Compound; Symmetry; System; Theory; Remark; Result
MoO6TiV; P42nm; -; MACE-MPA-0 (machine-learned potential); doubtful: it relaxed to a cell whose proportions differ from the given one's by over 8%; volume 11.1 Å³/atom
PtRu6; C2/m; -; vdW-DF3-opt2; -; calculated band gap 0.00 eV
ZrZn3; P63/mmc; (0001) surface, 4.3 Å film; r2SCAN+SOC; doubtful; density of states within about 0.2 eV of the Fermi level 0.744 states/eV per atom
Al2AsInSb2; Imm2; -; WC; -; mean electron effective mass 0.05 m_e
CdCu2SnTe4; I-42m; Fe on the Cu site (Fe_Cu), 12.5% Fe; hybrid DFT (HSE06); -; "calculated gap between filled and empty levels 0.501 eV; net spin moment of the cell 3 μB; largest spin moment on one atom 3.011 μB"
Fe3Pt2Ni5; P4/mmm; -; hybrid DFT (HSE06); -; net magnetic moment 1.45 μB/atom
stannite CdCu2SiTe4; -; vanadium on the Cd site, 1 in 4; hybrid DFT (HSE06); -; "net spin moment of the cell 3 μB; largest spin moment on one atom 2.706 μB"
Ge3La2SnZn4; P-4m2; neutral B in an interstitial position (B_i), 30-atom cell; DFT (r2SCAN); -; largest shift of a host atom 0.926 Å
Ga3Sr2; Cmcm; -; DFT (r2SCAN); -; "density of states within about 0.4 eV of the Fermi level 0.520 states/eV per atom; shear modulus (Hill average) 29.53 GPa; Young's modulus (Hill average) 71.02 GPa; Poisson's ratio (Hill average) 0.203; longitudinal speed of sound in a polycrystal 4.158 km/s; transverse speed of sound in a polycrystal 2.539 km/s"
SSe2SiSn2Te; Cm; -; hybrid DFT (HSE06); -; "density 4.279 g/cm³; mean distance to the nearest neighbour 2.383 Å; lattice constant a 10.07 Å; lattice constant b 7.902 Å; lattice constant c 6.464 Å; β of the conventional cell 118.4 °"
CrMo2; P-3m1; -; MACE-MPA-0 (machine-learned potential); -; formation energy 0.10 eV/atom
(100) Cd3Hg2Te5 surface; Imm2; 9.2 Å film; r2SCAN+D3(BJ); doubtful: it includes the strain energy of another functional's geometry; surface energy 0.32 J/m2
Ge2La2OY2; I4/mmm; N on the O site (N_O), 1 in 5; hybrid DFT (HSE06); -; substitution energy 2.37 eV
CaCo2PSi; I4mm; neutral Co antisite on the Si site (Co_Si), 25-atom cell; TM; -; density of states within about 0.4 eV of the Fermi level 0.644 states/eV per atom
Cr3Si-type PtTi3; -; Co on the Pt site (Co_Pt), 1 in 8; hybrid DFT (HSE06); -; density of states within about 0.4 eV of the Fermi level 0.886 states/eV per atom
As5Ga6Sb; Pm; Al on the Ga site (Al_Ga) (site 2 of 6), 1 in 24; hybrid DFT (HSE06); -; substitution energy -0.30 eV